[RPBE-D3//r2SCAN+rVV10] Hf(NMe2)4 adsorbed on hydroxylated monoclinic ZrO2(-111), with 2.3 terminal OH, 2.3 bridging OH and 2.3 H2O per nm², not dissociated, surface concentration 0.75E14 cm-2 (remark: not checked against measurements; partly dissociated, with a bond stretched by over 18%; at best metastable, as a reacted form is lower in r2SCAN+rVV10; a bond of the surface opens): adsorption energy, negative when adsorption is favourable = -1.12 eV
[rev-vdW-DF2] HI(ad) on an Ir(111) slab preloaded with 3.1 acac ligands per nm², 1.61 nm² cell, acac: acetylacetonate (remark: this method missed its lab check on clean surfaces; the layer has a lower arrangement that the search missed; the search may have missed a lower arrangement of the layer): surface binding energy of the adsorbate, Eb (negative if bound) = -0.24 eV
[rev-vdW-DF2] Ru(hfac)2(CO)2 adsorbed on Ru(0001) precovered with 5.0 O per nm², 1.59 nm² cell, hfac: hexafluoroacetylacetonate (remark: this method missed its lab check on clean surfaces): surface binding energy of the adsorbate, Eb (negative if bound) = -2.26 eV, change in adsorbate binding energy from the clean surface (positive = weakened, negative = strengthened) = 1.09 eV
[optB88-vdW//rev-vdW-DF2] MoF6 adsorbed on Si-terminated Mo3Si(110) precovered with 14.8 H per nm², 1.35 nm² cell (remark: the same calculation in rev-vdW-DF2 missed its lab check on clean surfaces): surface binding energy of the adsorbate, Eb (negative if bound) = -2.08 eV, change in adsorbate binding energy from the clean surface (positive = weakened, negative = strengthened) = 0.14 eV
[HSE06-D3//r2SCAN+rVV10] CH4 on unpassivated amorphous HfO2, not dissociated, surface concentration 0.84E14 cm-2 (remark: not checked against measurements; one small patch, and a learned potential made the glass): adsorption energy, negative when adsorption is favourable = -0.44 eV
[optB88-vdW//rev-vdW-DF2] CO adsorbed on (110)-oriented, Al/Ni-terminated NiAl after predeposition of 12.8 Al atoms per nm², surface cell area 0.94 nm² (remark: the same calculation in rev-vdW-DF2 missed its lab check on clean surfaces; the surface itself rearranges): surface binding energy of the adsorbate, Eb (negative if bound) = -0.81 eV, change in adsorbate binding energy from the clean surface (positive = weakened, negative = strengthened) = 0.42 eV
[rev-vdW-DF2] CH3CH2OH on the (110) surface of molybdenum precovered with 8.9 chlorine atoms per nm², surface cell area 1.12 nm² (remark: this method missed its lab check on clean surfaces): surface binding energy of the adsorbate, Eb (negative if bound) = -0.26 eV
[RPBE-D3//r2SCAN+rVV10] Ta(NtBu)(NEt2)3 adsorbed on fluorinated bixbyite Y2O3(111), with 3.1 bridging F per nm², coverage 0.52 per nm², intact (remark: not checked against measurements; a bond of the surface opens): adsorption energy, negative when adsorption is favourable = -1.49 eV
[HSE06-D3//r2SCAN+rVV10] adsorption structure of NH2 on bare, non-hydroxylated β-Si3N4(10-10), not dissociated, surface concentration 0.76E14 cm-2 (remark: not checked against measurements; a bond of the surface opens): adsorption energy, negative when adsorption is favourable = -4.44 eV
[optB88-vdW//rev-vdW-DF2] RhF4 on the Al/Rh-terminated (110) surface of RhAl at an initial C coverage of 7.9 atoms nm⁻², surface cell area 1.01 nm² (remark: the same calculation in rev-vdW-DF2 missed its lab check on clean surfaces; the surface itself rearranges; the layer rearranges into a lower form than its reference; the layer has a lower arrangement that the search missed; may include a further rebuilding of the surface; the layer is metastable): surface binding energy of the adsorbate, Eb (negative if bound) = -9.24 eV, change in adsorbate binding energy from the clean surface (positive = weakened, negative = strengthened) = -2.37 eV
[rev-vdW-DF2] CH3 on Co/Si-terminated CoSi(100) with 3.4 preadsorbed CH2CHCH2 per nm², surface cell area 1.17 nm² (remark: this method missed its lab check on clean surfaces): surface binding energy of the adsorbate, Eb (negative if bound) = -1.80 eV, change in adsorbate binding energy from the clean surface (positive = weakened, negative = strengthened) = 0.49 eV
[optB88-vdW//rev-vdW-DF2] (CH3)3CNH2 adsorbed on CO-precovered Rh(111) with 7.9 CO per nm², surface cell area 1.01 nm² (remark: the same calculation in rev-vdW-DF2 missed its lab check on clean surfaces): surface binding energy of the adsorbate, Eb (negative if bound) = -1.86 eV, change in adsorbate binding energy from the clean surface (positive = weakened, negative = strengthened) = -0.35 eV
[ωB97M-V//r2SCAN+rVV10] F2 on a suspended single layer of WS2, not dissociated, surface concentration 0.72E14 cm-2 (remark: not checked against measurements; at best metastable, as a reacted form is lower in r2SCAN+rVV10): adsorption energy, negative when adsorption is favourable = -0.11 eV
[rev-vdW-DF2] Al(CH3)2Cl adsorbed on Al-terminated RuAl(100) precovered with 2.5 acac per nm², 1.61 nm² cell, acac: acetylacetonate (remark: this method missed its lab check on clean surfaces): surface binding energy of the adsorbate, Eb (negative if bound) = -1.84 eV
[r2SCAN+rVV10] RuCp2 adsorbed on amorphous Ta2O5 with 4.7 OH per nm², not dissociated, surface concentration 0.79E14 cm-2 (remark: not checked against measurements; one small patch, and a learned potential made the glass; the surface is metastable, as it has a lower form): adsorption energy, negative when adsorption is favourable = -1.13 eV
[r2SCAN+rVV10//rev-vdW-DF2] Si2Cl6 on the Si-terminated (10-12) surface of TaSi2 precovered with 15.7 F/nm², surface cell area 1.53 nm² (remark: the same calculation in rev-vdW-DF2 missed its lab check on clean surfaces; the surface itself rearranges; the layer rearranges into a lower form than its reference; the layer has a lower arrangement that the search missed; the search may have missed a lower arrangement of the layer; may include a further rebuilding of the surface): surface binding energy of the adsorbate, Eb (negative if bound) = -0.47 eV, change in adsorbate binding energy from the clean surface (positive = weakened, negative = strengthened) = 0.07 eV
[HSE06-D3//r2SCAN+rVV10] SiH3(NMe2) adsorbed on bare zinc-blende ZnS(110), not dissociated, surface concentration 0.82E14 cm-2 (remark: the same calculation in r2SCAN+rVV10 missed its lab check): adsorption energy, negative when adsorption is favourable = -1.07 eV
[RPBE//rev-vdW-DF2] atomic iodine adsorbed on the Si-terminated (10-12) surface of NbSi2 with 16.9 preadsorbed niobium atoms per nm², surface cell area 1.53 nm² (remark: the same calculation in rev-vdW-DF2 missed its lab check on clean surfaces; the surface itself rearranges; the layer rearranges into a lower form than its reference; the layer is metastable): surface binding energy of the adsorbate, Eb (negative if bound) = -3.71 eV, change in adsorbate binding energy from the clean surface (positive = weakened, negative = strengthened) = -1.46 eV
[rev-vdW-DF2] SiH3N(CH3)2 adsorbed on Si-terminated tetragonal MoSi2(112) precovered with 4.0 PF3 per nm², surface cell area 1.24 nm² (remark: this method missed its lab check on clean surfaces; the surface itself rearranges; the layer rearranges into a lower form than its reference; an adsorbed state may be short-lived; the layer has a lower arrangement that the search missed; the search may have missed a lower arrangement of the layer): surface binding energy of the adsorbate, Eb (negative if bound) = -0.48 eV
[r2SCAN+rVV10//rev-vdW-DF2] Ni(dmap)2 adsorbed on Ni/Si-terminated NiSi(010) (axes b < a < c), dmap: 1-dimethylamino-2-propoxide (remark: the same calculation in rev-vdW-DF2 missed its lab check; some starts fell apart, so it may be short-lived): surface binding energy of the adsorbate, Eb (negative if bound) = -4.00 eV, energy of formation from Ni(s), CH4(g), H2O(g), NH3(g) and H2(g) = 6.82 eV
[vdW-DF2] ZrCl4 on unpassivated, bare Cu(110), not dissociated, surface concentration 0.93E14 cm-2 (remark: the same calculation in r2SCAN+rVV10 missed its lab check): adsorption energy, negative when adsorption is favourable = -0.87 eV
[r2SCAN+rVV10//rev-vdW-DF2] HCl adsorbed on Ni-terminated δ-Ni2Si(100) (axes b < a < c) precovered with 5.7 Cl per nm², 1.05 nm² cell (remark: the same calculation in rev-vdW-DF2 missed its lab check on clean surfaces; an adsorbed state may be short-lived): surface binding energy of the adsorbate, Eb (negative if bound) = -0.91 eV
[HSE06-D3//r2SCAN+rVV10] ZnEt2 adsorbed on hydroxylated α-Al2O3(1-102), with 4.1 terminal OH and 4.1 bridging OH per nm², not dissociated, surface concentration 0.82E14 cm-2 (remark: not checked against measurements): adsorption energy, negative when adsorption is favourable = -1.48 eV
[RPBE//rev-vdW-DF2] CH3 adsorbed on Al-terminated Al3Ti(110) precovered with 17.9 Ti per nm², 1.4 nm² cell (remark: the same calculation in rev-vdW-DF2 missed its lab check on clean surfaces; the program warned about an electronic state): surface binding energy of the adsorbate, Eb (negative if bound) = -2.60 eV, change in adsorbate binding energy from the clean surface (positive = weakened, negative = strengthened) = -0.99 eV
[HSE06-D3//r2SCAN+rVV10] Si2H6 adsorbed on GaN(0001), with OH on three in four of the top Ga atoms and H2O on the rest, coverage 0.95 per nm², intact (remark: not checked against measurements; the slab has an unscreened polarization field; the surface is metastable, as it has a lower form): adsorption energy, negative when adsorption is favourable = -0.38 eV
[rev-vdW-DF2] H2O on Si-terminated tetragonal WSi2(112) in the presence of preadsorbed oxygen (14.5 × 10¹⁴ atoms/cm²), surface cell area 1.24 nm² (remark: this method missed its lab check on clean surfaces; the surface itself rearranges; the layer rearranges into a higher form than its reference, and a lower one may exist; the layer has a lower arrangement that the search missed; may include a further rebuilding of the surface): surface binding energy of the adsorbate, Eb (negative if bound) = -1.30 eV, change in adsorbate binding energy from the clean surface (positive = weakened, negative = strengthened) = -0.85 eV
[HSE06-D3//r2SCAN+rVV10] BCl3 on unpassivated Ge(111) (2×2) with adatoms and rest atoms, not dissociated, surface concentration 0.60E14 cm-2 (remark: the same calculation in r2SCAN+rVV10 missed its lab check; at best metastable, as a reacted form is lower in r2SCAN+rVV10): adsorption energy, negative when adsorption is favourable = -1.19 eV
[r2SCAN+rVV10] SiH(NMe2)3 adsorbed on bare In0.5Ga0.5As(110), not dissociated, surface concentration 0.69E14 cm-2 (remark: this method missed its lab check; the alloy is an ordered stand-in): adsorption energy, negative when adsorption is favourable = -1.08 eV
[rev-vdW-DF2//r2SCAN+rVV10] OH adsorbed on Si(111), with one OH on each top Si atom, not dissociated, surface concentration 0.87E14 cm-2 (remark: not checked against measurements; an idealized termination; a bond of the surface opens): adsorption energy, negative when adsorption is favourable = -2.80 eV
[r2SCAN+rVV10] Si(OEt)4 adsorbed on bare θ-TaN(0001), ending in Ta, not dissociated, surface concentration 1.12E14 cm-2 (remark: this method missed its lab check; the surface is metastable, as it has a lower form; at best metastable, as a reacted form is lower in r2SCAN+rVV10): adsorption energy, negative when adsorption is favourable = -2.95 eV
[r2SCAN+rVV10] GaEt3 adsorbed on bare Pd(111), coverage 0.95 per nm², intact (remark: this method missed its lab check; at best metastable, as a reacted form is lower in r2SCAN+rVV10): adsorption energy, negative when adsorption is favourable = -1.69 eV
[rev-vdW-DF2] Al(CH3)2Cl adsorbed on Al/Sc-terminated Al3Sc(111) precovered with 10.3 Sc per nm², 1.16 nm² cell (remark: this method missed its lab check on clean surfaces; the surface itself rearranges; the program warned about an electronic state; an adsorbed state may be short-lived; it may split as it lands): surface binding energy of the adsorbate, Eb (negative if bound) = -3.01 eV